First-principles data

crystal  space group  system  functional  remark  result  measured
Mg3CaO4  Pmmm  sulfur substituting for oxygen (S_O) (site 2 of 3), site fraction 1/16  HSEsol  -  theoretical widest gap near the Fermi level 5.205 eV; theoretical gap between filled and empty levels 5.205 eV  -
LiNbO3-type zinc metatitanate  R3c  arsenic substituting for oxygen (As_O), site fraction 1/24  PBEsol+U  doubtful  theoretical widest gap near the Fermi level 0.847 eV  undoped ZnTiO3 (R-3): band gap 3.1 eV